crystal	symmetry	case	functional	remark	result	experiment
Sr8Te3Se3	C2/m	-	r2SCAN	-	volume 38 A^3/atom	-
CsPbAs	R3m	(010) surface, 6.5 Å film	SG4	-	VBM depth below vacuum 2.9 eV	-
Ca2RuIrSn4	Amm2	Sr substituting for Ca (next to 3 Ir and 10 Sn), 1 in 8	LDA	-	average DOS within approximately ±0.4 eV of the Fermi level 0.485 states/eV per atom	-
(101) tetragonal rutile tin dioxide surface	-	d_slab = 5.3 Å	PBEsol+D3(BJ)	-	electron affinity (EA) 6.3 eV	SnO2 (P42/mnm): electron affinity 4.45 eV
AmOBr	-	Y substituting for Am in a sheet, 12.5% Y	HSE03	-	net μ_spin per cell 42 Bohr magnetons; largest atomic spin magnetic moment 5.356 Bohr magnetons	-
Al2Ga4PAs5	R3	neutral Ga on the P site (Ga(P)), 48-site supercell	r2SCAN	doubtful: the moment doesn't fit the electron count, so bands are partly filled on this k-mesh	computed largest gap near EF 0.800 eV; computed energy separation between the highest filled and lowest empty states 0.000 eV	-
MgCo4Ga3	R-3m	(11-20) surface, 8.1 Å film	HSE06	-	average DOS within approximately ±0.2 eV of the Fermi level 0.421 states/eV per atom	-
Y8CGe3Te4	R-3m	neutral Te vacancy (site 2 of 2), 32-atom cell, from the pure elements	HSE06	doubtful: it includes the strain energy of another functional's geometry	ΔEf 3.8 eV	-
Sc2BiSbTe6	Cm	-	r2SCAN+D3(BJ)	-	computed Eg 0.7 eV	-
(010) Tl2MgCl4 surface	C2/m	d_slab = 9.5 Å	r2SCAN	-	VBM depth below vacuum 6.8 eV	-
epsilon-tricobalt nitride	-	S replacing N (S(N)), substitution level 1/6	r2SCAN+rVV10	doubtful: it includes the strain energy of another functional's geometry	energy of substitution 0.6 eV	-
Pd6BBi2	Fm-3m	-	vdW-DF	doubtful: it includes the strain energy of another functional's geometry	E_f -0.1 eV atom⁻¹	-
SnAuZr6	Pm-3	-	HSE06	-	average DOS within approximately ±0.4 eV of the Fermi level 0.626 states/eV per atom	-
Hf5Ti2C7	P-1	B substituting for C (site 2 of 4), 1 in 14	MS-PBEl	doubtful: it includes the strain energy of another functional's geometry	energy of substitution 1.4 eV	-
V3SiGe5	C2	-	r2SCAN	-	volume 14 A^3/atom	-
(001) ZnTi8Sb2 surface	C2/m	d_slab = 12.7 Å	PET-MAD-S 1.6 (machine-learned potential)	-	surface energy per unit area 1.5 J m-2	-
Y3Ir2Ga9	C2/m	neutral Ir vacancy, 28-atom cell, from the pure elements	HSE06	doubtful: it includes the strain energy of another functional's geometry	ΔEf 1.6 eV	-
In6Ga2Bi	C2/m	(100) surface, 9.6 Å film	HISS+SOC	-	work function Φ 4.0 eV	-
CuAlSeTe	I212121	neutral Te vacancy, 32-atom cell	r2SCAN	-	mean outward displacement of first-shell atoms from the defect site 0.011 Å; maximum atomic displacement in the host lattice 0.676 Å	-
In3Ga3Al2P8	Pm	Si substituting for Ga (site 1 of 3), 1 in 6	r2SCAN	doubtful	net μ_spin per cell 0.445 Bohr magnetons; largest atomic spin magnetic moment 0.056 Bohr magnetons	-
Ni3CoGe2Si2	Amm2	Al replacing Co (Al(Co)), substitution level 1/4	N12	-	average DOS within approximately ±0.4 eV of the Fermi level 0.340 states/eV per atom	-
CoPt8	I4/mmm	(100) surface, 16.5 Å film	PBEsol	-	mean nearest-neighbour (NN) spacing 2.669 Å; z_max − z_min of the slab's atomic positions 14.91 Å; smallest interatomic separation 2.602 Å	-
Al3PAs2	I-4m2	neutral missing Al atom (v(Al)) (next to 4 As), 30-site supercell	r2SCAN	-	mean outward displacement of first-shell atoms from the defect site -0.068 Å; maximum atomic displacement in the host lattice 0.070 Å	-
(010) NbTaAsP surface	Cm	d_slab = 5.1 Å	PBEsol	-	work function Φ 4.6 eV	-